Simulation summary

- Zr(NEtMe)4 adsorbed on bare Ir(111), molecular adsorption, coverage 0.63 nm⁻²: vdW-DF2 (remark: the same calculation in r2SCAN+rVV10 missed its lab check) adsorption energy, negative when adsorption is favourable -1.99 eV
- zinc-blende CdS, B at the Cd position: DD-RSH-CAM + a hydrogenic model with r2SCAN's band mass (remark: this method missed its lab check) trap level Et − Ev (0/+) 2.65 eV, trap depth Ec − Et (0/+) 0.03 eV
- methyl-functionalized amorphous SiO₂ (model of SiOCH) with 2.8 Si-CH₃/nm² and 1.4 OH/nm², reaction O-H* + HfCp2Cl2 → O-Hf(C5H5)2Cl* + HCl (HfCp2Cl2 = dichlorobis(cyclopentadienyl)hafnium), A = 1.45 nm², P = 10 Pa: transition-state theory on r2SCAN+rVV10 (remark: this method missed its lab check on sticking probabilities; one patch of a glass that a learned potential made; the slab may have a lower form) Arrhenius activation energy of the surface reaction starting from the adsorbed state at 250 °C 0.56 eV, log10(A / s⁻¹) for the reaction from the adsorbed state at 250 °C 11.7, log10 k_fwd (k_fwd in s⁻¹, adsorbed reactant) at 250 °C 6.3, log10(k_rev/s⁻¹) at 250 °C 8.2, lg of the reactive collision probability at the surface at 250 °C -4.4
- combined attack of HF and H₃O⁺ on a Ga(OH)₂(H₂O)-OGa(OH)₂(H₂O) cluster representing Ga₂O₃ with Ga–O bond rupture in aqueous medium, reactants plus 3 explicit H2O, preformed etchant complex conc. 1 M, incoming group attaches to the metal first: ωB97M-V/SMD//B3LYP-D4 (remark: this method missed its lab check; the change with temperature is unreliable; the metal has fewer neighbors than in many solids, so may react far more easily than its film; the metal may hold too few waters; ωB97M-V's barriers on metals are below measured ones; forms with a further bridge, which can be much lower, were left out) effective activation Gibbs energy at 80 °C (maximum rise above the lowest preceding minimum, reactants included) 51.8 kJ mol⁻¹, base-10 logarithm of the per-bond Eyring rate in s⁻¹ at 80 °C and a pre-associated etchant concentration of 1 mol L⁻¹ 5.2
- glassy InGaZnO₄, Zn atom (neighbours O at 1.90, 1.97 and 2.03 Å; H at 1.65 Å; nearest metal Ga at 2.97 Å; 1.65 Å from the defect) at an O vacancy holding two H (charge +2; as one H on metal and a hydroxyl; the missing O was bonded to 3 In and 1 Zn; nearest metals Zn at 1.7 Å, In at 2.2 Å, In at 2.3 Å, In at 2.5 Å and Zn at 3.0 Å): DFT (r2SCAN) (remark: such values missed their lab check; a learned potential made the glass) ⁶⁷Zn C_Q -20.3 MHz, electric-field-gradient (EFG) asymmetry η 0.59
- monoclinic (P21/c) HfO2 with Sr on 3.12% of the cation sites and compensating vacancies on 1.56% of the O sites, clamped to the polar phase's (111) plane at -1% biaxial strain, in its own lowest orientation, one quasi-random Hf31SrO63 cell: DFT (PBEsol) (remark: not checked against measurements; the monoclinic phase is strongly distorted) ⟨ε^S⟩, static relative permittivity 22.8, static relative permittivity perpendicular to the film, strain fixed, long axis ~55° and twofold axis ~55° from the normal, normal in its acute angle 21.2, direction-averaged optical permittivity 4.89, lowest principal static dielectric constant at constant strain 16.1, intermediate principal low-frequency dielectric constant at constant strain, ionic plus electronic 22.0, highest principal component of the static clamped-strain permittivity 30.4
- a-InGaZnO (In:Ga:Zn = 1:3:2), In atom (neighbours O at 2.07, 2.12, 2.14, 2.19 and 2.33 Å; nearest metal Ga at 3.00 Å; 2.27 Å from the defect) at an O vacancy (charge +1; the missing O was bonded to 2 In and 2 Zn; nearest metals In at 1.9 Å, In at 2.3 Å, Zn at 2.3 Å, Zn at 2.4 Å and Zn at 3.4 Å): LAK on r2SCAN geometries (remark: a learned potential made the glass; this form is never the stable one in HSE06) s-channel spin population in the atom's projector augmented-wave sphere 0.007 electrons, p spin population ρp inside the atom's PAW sphere -0.001 electrons, net spin of d character in the atom's projector augmented-wave sphere 0.001 electrons
- SiMe3(NMe2) adsorbed on a free monolayer of MoS2, molecular adsorption, coverage 0.72 nm⁻²: r2SCAN+rVV10 smallest interatomic distance between non-bonded adsorbate H and surface S atoms 2.88 Å, largest Si-N bond length change upon adsorption 0.012 Å
- adsorbed Al(N(CH₃)₂)Br₂ on the Al-terminated (110) facet of Al₃Ta: rev-vdW-DF2 r(C–N) within the adsorbate 1.48 Å
- monoclinic HfO₂ [P2₁/c], N at the O position, 4e site, 3 Hf + 1 O neighbors, mean distance 2.19 Å: hybrid DFT (HSE06) (remark: a further charge may be stable; a charge may not be stable; the carriers may be the host's own; not checked against measurements) most positive stable charge state 5 e
- BN [F-43m], interstitial Cu, charge +1, no free-carrier scattering, 1e20 defects/cm³: r2SCAN + T-matrix and Boltzmann transport (remark: this method missed its lab check on dopants that give free carriers; the defect's scattering is probably a little low; may not be converged in the phonon mesh) κ_lat at 300 K with boundary scattering (L = 20 nm) 50.8 W/(m K), κ_lat at 300 K with boundary scattering (L = 100 nm) 110 W/(m K), κ_lat at 300 K with boundary scattering (L = 1000 nm) 169 W/(m K)
- cubic SrTiO₃ [Pm3̄m], interstitial W: hybrid DFT (HSE06) (remark: a lower state may be missing; a further charge may be stable; this method missed its lab check) most positive stable charge state 6 e, lowest stable charge state q 0.00 e
- [Cu(NH₃)₂(H₂O)₄]²⁺ complex in water, octahedral, spin multiplicity 2: B3LYP-D4/C-PCM with no outer waters Cu–N(ammine) bond distance 1.989 Å, min. Cu–water bond length 2.219 Å, longest Cu–O(aqua) distance 2.278 Å
- adsorbed Mo6 cluster on the basal plane of monolayer 1T-PtSe₂, lowest-lying isomer found, unreacted with the support: rev-vdW-DF2 (remark: the same calculation in r2SCAN+rVV10 missed its lab check; a larger cell may hold a lower, longer shape; rests on an intact structure that is metastable against reacting with the surface) energy gain per atom on clustering of isolated adatoms (positive if clustering is favourable) 2.13 eV, detachment energy of one atom to an isolated adatom 3.48 eV, E_form per atom (vs. bulk metal) 2.31 eV, average binding energy per atom of the supported cluster, free-atom reference (positive = bound) 4.45 eV, energy cost of dividing into two surface-bound clusters with 4 and 2 atoms 4.49 eV, energy cost of dividing into two surface-bound clusters with 3 and 3 atoms 3.93 eV
- bare tungsten(110), reaction aniline → NHPh* + H* (by N-H scission), in-plane cell area 1.13 nm²: RPBE//r2SCAN+rVV10 (remark: r2SCAN+rVV10 missed its lab check on barriers) activation energy Ea referenced to the adsorbed state 0.86 eV, ETS relative to the separated reactants -0.48 eV
- V_O in a-Ga-Zn-O (Ga:Zn = 2:1), site average: HSE06 (relaxed in HSE06) + transition-state theory with r2SCAN prefactors (remark: a learned potential made the glass; not checked against measurements; in r2SCAN it would probably ionise first at most sites; a larger cell would probably lower r2SCAN's barrier at some sites) log10 of the vacancy hop rate (s⁻¹), lowest-barrier hop, charge state 0, 100 °C -10.6, log10 of the vacancy hop rate (s⁻¹), lowest-barrier hop, charge state 0, 250 °C -3.6, log10 of the vacancy hop rate (s⁻¹), lowest-barrier hop, charge state 0, 400 °C 0.3
- a-InGaZnO (In:Ga:Zn = 10:1:1), In atom (bonded to 6 O at 2.08 to 2.32 Å), quenched sample no. 2, free of defects: LAK on r2SCAN geometries (remark: such values missed their lab check, which had only other elements; a learned potential made the glass) quadrupole coupling constant C_Q of ¹¹⁵In 248 MHz
- pristine (1̄11) facet of m-ZrO₂, F atom (in C4F4; bonded to C; F-C 1.30 Å) of reacted hexafluorobutadiene (split into C4F4 (on O and Zr) and 2 × F (on Zr)), coverage = 0.75/nm2: HSE06 ΔSCF on r2SCAN+rVV10 geometries (remark: its lab check passed, but had no case like this; other products may be lower) F 1s BE (vs. E_vac of the adsorbate-free surface, one-point calibration to experiment) 693.42 eV
- beta-Si₃N₄, Ti–vacancy complex (Ti_{Si}–v_{N}), charge -3, spin 1, on the N site with 3 Si at a mean 1.74 Å, about Cs symmetry, nucleus: Si with 4 N at 1.71 to 1.75 Å, 5.14 Å from the atom with the most spin, mean of 2 alike: PBEsol on HSE06 geometries (remark: the ground state is unsure) spin density integrated over the atom's Voronoi cell 0.005 electrons
- the reaction C2H2* → 2 CH* on Mo(321): harmonic transition-state theory on optB88-vdW//rev-vdW-DF2 (remark: the same calculation in rev-vdW-DF2 missed its lab check on barriers) log10 of the forward rate coefficient in s⁻¹ at 200 °C 0.2, log10 of the forward rate coefficient in s⁻¹ at 300 °C 2.5, log10 of the forward rate coefficient in s⁻¹ at 400 °C 4.2, log10 of the reverse rate constant in s⁻¹ at 300 °C, per site at unit coverages 2.6, log10 of the reactive sticking coefficient at 300 °C 0.0
- gas-phase conversion of SiH₄ to SiH₃Cl via protonolysis by HCl with release of H₂: ωB97X-D3(BJ) Si–H bond distance (reacting bond, first reactant) 1.48 Å, Mayer bond order in reactant 1 of the Si–H bond involved in the reaction 0.96, Si Hirshfeld charge (first reactant) 0.29 e, d(H–Cl) of the reacting bond in the second reactant 1.28 Å, Mayer bond order of the reacting H-Cl bond in the second reactant 0.99
- SiH2F adsorbed on Si/Ti-terminated Ti5Si3(0001): rev-vdW-DF2 (remark: this method missed its lab check; the program warned about an electronic state) formation energy relative to HF(g), SiH₄(g) and H₂(g) -3.25 eV
- hexagonal TaSi₂ [P6₂22], vacancy-mediated migration of Ni, substituting for Si, as a complex with a vacant Si site: DFT (r2SCAN) (remark: not checked against measurements; activation energies built on it missed their lab check) activation energy for migration in the [001] direction 1.02 eV, upper bound on the barrier to 3D long-range migration, Em 1.13 eV, highest saddle-point energy for solute jumps, relative to the most stable solute–vacancy pair 1.02 eV
- gaseous TeBr4, name: tellurium tetrabromide: PBE0-D3(BJ)//ωB97X-D3(BJ) (remark: not checked against measurements) IP_vert 9.43 eV, IE_ad 9.13 eV, electron affinity at the fixed neutral geometry 2.17 eV, EA_ad 3.53 eV, VDE (anion) 4.25 eV
- LuBr(g) + e⁻ → Lu(g) + Br⁻(g): PBE0-D3(BJ)//ωB97X-D3(BJ) (remark: not checked against measurements; includes a large, rough spin-orbit shift; an atom's spin-orbit lowering may be too small) thermochemical threshold at 0 K 1.57 eV
- aqueous-phase peroxyacetic acid oxidation of the Ge-H bond in a Ge(SiH₃)F₂-H cluster representing SiGe, 3 additional explicit water molecules, 1 M etchant, stepwise oxidation, alternative to the lowest pathway found: ωB97M-V/SMD//B3LYP-D4 (remark: this method missed its lab check; rough, as a constrained structure stands in for a saddle; probably too high, as this functional overestimates saddles with a long O-O bond; ωB97M-V's barriers for Ge and SiGe are far above those from measured etch rates) effective activation Gibbs energy at 25 °C (maximum rise above the lowest preceding minimum, reactants included) 136.2 kJ mol⁻¹
- SiO adsorbed on Al/Sc-terminated Al3Sc(111): r2SCAN+rVV10//rev-vdW-DF2 (remark: the same calculation in rev-vdW-DF2 missed its lab check on binding energies) ΔG_ads (harmonic approximation, 200 °C, 10 Pa) -1.78 eV, ΔG_ads (harmonic approximation, 300 °C, 10 Pa) -1.54 eV, ΔG_ads (harmonic approximation, 400 °C, 10 Pa) -1.30 eV
- 4H-SiC, B–B complex (B_{C}–B_{C}), 4H polytype, charge +1, spin 1/2, on the quasi-cubic site of C and the quasi-cubic site of C, about C1 symmetry, nucleus: Si with 3 C at 1.88 to 1.89 Å and 1 B at 1.97 Å, 1.97 Å from the atom with the most spin: DD-PBE0 on HSE06 geometries (remark: probably depends on the cell's size) spin density integrated over the atom's Voronoi cell 0.024 electrons
- orthorhombic ZrSi [Cmcm], native Si interstitial: PBEsol + transition-state theory with r2SCAN vibrations (remark: the same calculation in r2SCAN missed its lab check on diffusion in compounds; a lower path may exist) lg D of the migrating defect in the [010] direction (b axis), D in cm² s⁻¹, 300 °C -23.5
- polar orthorhombic (Pca21) HfO2 with Ta on 6.25% of the cation sites and N on 3.12% of the anion sites, stress-free, one quasi-random Hf30Ta2O62N2 cell: r2SCAN+rVV10 (remark: not checked against measurements) unit-cell parameter a 5.229 Å, b 5.008 Å, unit-cell parameter c 5.042 Å
- amorphous In-Ga-Zn oxide (In:Ga:Zn = 1:4:1), O atom (bonded to 3 Ga; 3.56 Å from the defect) at an O vacancy holding one H (charge +1; as H on metal; the missing O was bonded to 3 Ga; nearest metals Ga at 1.8 Å, Ga at 2.0 Å, Ga at 2.1 Å, Ga at 2.8 Å and Ga at 3.4 Å): DFT (r2SCAN) (remark: not checked against measurements; a learned potential made the glass; without the cell's charged background, about 0.2 eV higher per unit of positive charge; with the core hole its sign may differ) O 1s binding energy shift without final-state effects, relative to the O average in the defect-free film 0.56 eV, initial-state ΔBE(O 1s) vs. the same atom without the defect 0.36 eV
- gas-phase reaction BCl2(acac) → BCl2 + acac, acac: acetylacetonato: a collision-limit estimate on CCSD(T)//PBE0-D3(BJ) (remark: not checked against measurements) log10 of an upper bound on the high-pressure rate constant in s⁻¹ at 200 °C -40.0, log10 of an upper bound on the high-pressure rate constant in s⁻¹ at 300 °C -29.4, log10 of an upper bound on the high-pressure rate constant in s⁻¹ at 400 °C -21.9